DFT results

With DFT (PBEsol), we obtain for L12 Ag3Mg (-1.6% biaxial strain parallel to (001)) a DOS within ~0.2 eV of EF of 0.276 states/eV per atom, an average Fermi velocity of 12.03 10⁵ m/s, an orientationally averaged unscreened plasma frequency of 8.720 eV, an ab-plane unscreened plasma frequency of 8.622 eV, an intraband plasma frequency ωp (E ∥ c) of 8.913 eV and a mean ρ0 × λ over crystal directions of 8.451 10⁻¹⁶ Ω m².
With DFT (PBEsol), we obtain for Ru2Pt (space group P-3m1) a DOS within ~0.2 eV of EF of 1.023 states/eV per atom, an average Fermi velocity of 5.234 10⁵ m/s, an orientationally averaged unscreened plasma frequency of 8.072 eV, an ab-plane unscreened plasma frequency of 8.885 eV, an intraband plasma frequency ωp (E ∥ c) of 6.131 eV and a mean ρ0 × λ over crystal directions of 4.701 10⁻¹⁶ Ω m².
With DFT (LDA), we obtain for breithauptite (NiSb) (+1.5% strain applied along the [0001] axis) a DOS within ~0.2 eV of EF of 0.456 states/eV per atom, an average Fermi velocity of 6.620 10⁵ m/s, a total energy per atom referenced to zero strain of 1.515 meV/atom and an applied uniaxial stress (σ > 0 for tension) of 2.320 GPa.
With DFT (LDA), we obtain for NiAs-type IrSn (space group P63/mmc) (+1.6% biaxial strain in the (0001) plane) a DOS within ~0.2 eV of EF of 0.463 states/eV per atom and an average Fermi velocity of 6.820 10⁵ m/s.